First-principles data

HSE06 hybrid DFT predicts that SrCu2B2O6 in I-42m has a computed E_gap of 3.84 eV.